LiGaAl3P3Se2 (Cmc2_1) was studied in r²SCANh, where its magnetic moment equals 0.00 μB per atom.
Within r2SCAN meta-GGA, samarium nickel oxide (R-3c) (remark: 4f moments left out) is found to have a magnetic moment of 0.20 μB per atom.
Nb2MoSb2AsTe4 (I-42m) was studied in r²SCAN+rVV10, where its magnetic moment equals 0.00 μB per atom.
Within DFT (PBEsol), Ni3Sb (Pmmn) is found to have a magnetic moment of 0.00 μB per atom.
Within r²SCAN+rVV10, InMoTe2Br (Pca2_1) is found to have a magnetic moment of 0.00 μB per atom.
Within r2SCAN meta-GGA, Rb3Ba2Cu2 (P-6m2) is found to have a magnetic moment of 0.00 μB per atom.
Within r2SCAN meta-GGA, Ba6Gd2Te3O18 (R-3m) (remark: the magnetic order is undecided) is found to have a magnetic moment of 0.00 μB per atom.
ZnSb2 (P2_1/c) was studied in r²SCANh, where its magnetic moment equals 0.00 μB per atom.
Within r2SCAN meta-GGA, Lu5Zr2TiN8 (C2/m) is found to have a magnetic moment of 0.00 μB per atom.
ZnB4S7 (C2) was studied in r2SCAN meta-GGA, where its magnetic moment equals 0.00 μB per atom.
Cu2HgGeTeS3 (Cm) was studied in r2SCAN meta-GGA, where its magnetic moment equals 0.00 μB per atom.
Within r²SCAN0, Rb2HfO3 (Pnma) is found to have a magnetic moment of 0.00 μB per atom.
ordered BiSb0.5As0.5 (Fd-3m) was studied in r²SCAN+rVV10, where its magnetic moment equals 0.00 μB per atom.
TaTe (Pnma) was studied in r2SCAN meta-GGA, where its magnetic moment equals 0.00 μB per atom.
Within r2SCAN meta-GGA, CaBeB2O5 (C2) is found to have a magnetic moment of 0.00 μB per atom.
Within DFT (PBEsol), ScZrMo2C4 (P-3m1) is found to have a magnetic moment of 0.00 μB per atom.